Q: What does GFN1-xTB (tight binding) give for GeSi6 (space group R3m) (-1% biaxial strain in the (0001) plane)?
A: The hole effective mass mh* harmonically averaged over directions is 0.301 mₑ, the strain-induced change in total energy is 2.498 meV/atom and the mean in-plane stress (negative in compression) is -1.812 GPa.

Task: estimate the SCAN result for YLuTa2O8 (space group P2, monoclinic) ((010)-plane biaxial strain: +2.4%) (remark: doubtful).
Answer: hole effective mass mh* harmonically averaged over directions 1.630 mₑ

Task: estimate the DFT-PBEsol result for In2CH2 (space group I-4m2).
Answer: hole effective mass mh* harmonically averaged over directions 0.305 mₑ

Task: estimate the DFT-PBE result for CsRbSn2Cl6 (space group P4/mmm, tetragonal).
Answer: hole effective mass mh* harmonically averaged over directions 0.110 mₑ

Q: What does DFT-PBE give for Mg2Zn3O5 (space group R3m)?
A: The hole effective mass mh* harmonically averaged over directions is 0.830 mₑ.

Q: What does AM05 give for Sc5InN6 (space group Cmmm) (+2% biaxial strain in the (100) plane)?
A: The hole effective mass mh* harmonically averaged over directions is 0.334 mₑ.

Task: estimate the DFT (LDA) result for Mg2PbGeO4 (space group Cm, monoclinic) (remark: doubtful: the cell isn't fully relaxed).
Answer: hole effective mass mh* harmonically averaged over directions 1.260 mₑ

Q: What does PBE+D3(BJ) give for Zn5SSe2Te2 (space group R3m, rhombohedral) (uniaxial [11-20] strain of +1.2%)?
A: The hole effective mass mh* harmonically averaged over directions is 0.181 mₑ.

Task: estimate the PBEsol+D4 result for KNa2LiO2 (space group I4mm, tetragonal).
Answer: hole effective mass mh* harmonically averaged over directions 2.585 mₑ

Task: estimate the DFT-PBEsol result for Mg2HfZrO6 (space group P4/mmm, tetragonal) (remark: doubtful).
Answer: hole effective mass mh* harmonically averaged over directions 1.615 mₑ

Task: estimate the DFT-PBEsol result for HfZr2TiO8 (space group P-42m) (-1.5% biaxial strain in the (001) plane) (remark: doubtful).
Answer: hole effective mass mh* harmonically averaged over directions 2.463 mₑ

Task: estimate the DFT-PBE result for NaCsTe (space group P4/nmm) (remark: doubtful).
Answer: hole effective mass mh* harmonically averaged over directions 1.228 mₑ

Q: What does DFT-PBEsol give for GeSiO4 (space group P2_1/c, monoclinic) (uniaxial [001] strain of +2.25%)?
A: The hole effective mass mh* harmonically averaged over directions is 1.324 mₑ, the strain-induced change in total energy is 4.095 meV/atom and the uniaxial tensile stress (negative in compression) is 7.106 GPa.

Task: estimate the mBJ result for MgCdZn4O6 (space group P2/m, monoclinic) ((001) biaxial strain, ε∥ = +1.6%, ε⊥ = 0) (remark: doubtful).
Answer: hole effective mass mh* harmonically averaged over directions 0.904 mₑ

Task: estimate the DFT (LDA) result for MgCd2ZnO4 (space group R3m) (remark: doubtful: the gap is so narrow that the bands may be inverted).
Answer: hole effective mass mh* harmonically averaged over directions 0.186 mₑ

Q: What does DFT (LDA) give for K2CdF2I2 (space group P4/mmm, tetragonal)?
A: The hole effective mass mh* harmonically averaged over directions is 0.685 mₑ.

Task: estimate the SCAN result for MgLaLuO4 (space group I4mm, tetragonal) (remark: doubtful).
Answer: hole effective mass mh* harmonically averaged over directions 2.333 mₑ

Q: What does DFT-PBE give for Sc6InN7 (space group R-3m, rhombohedral) (remark: doubtful: the gap is so narrow that the bands may be inverted)?
A: The hole effective mass mh* harmonically averaged over directions is 0.392 mₑ.

Task: estimate the DFT (LDA) result for MgZnO2 (space group Pm, monoclinic).
Answer: hole effective mass mh* harmonically averaged over directions 1.044 mₑ

Task: estimate the PBE+D3(BJ) result for Sn5MgO6 (space group P4mm, tetragonal) ((001)-plane biaxial strain: +1.6%).
Answer: hole effective mass mh* harmonically averaged over directions 1.540 mₑ, strain-induced change in total energy 4.257 meV/atom and mean in-plane stress (negative in compression) 2.532 GPa

Q: What does DFT-r2SCAN give for La2YAl3O9 (space group P-3m1, trigonal)?
A: The hole effective mass mh* harmonically averaged over directions is 0.861 mₑ.

Task: estimate the PW91+U result for cubic barium titanium oxide (space group Pm-3m, cubic) (+1% axial strain along [110] at fixed cross-section).
Answer: hole effective mass mh* harmonically averaged over directions 1.155 mₑ, strain-induced change in total energy 0.997 meV/atom and uniaxial tensile stress (negative in compression) 3.004 GPa

Task: estimate the DFT-PBEsol result for Ca5As3H (space group P6_3/mcm, hexagonal).
Answer: hole effective mass mh* harmonically averaged over directions 0.173 mₑ

Q: What does DFT-PBE give for strontium aluminum tantalate (space group P4/mmm, tetragonal) ((001)-plane biaxial strain: +1%) (remark: doubtful)?
A: The hole effective mass mh* harmonically averaged over directions is 1.437 mₑ.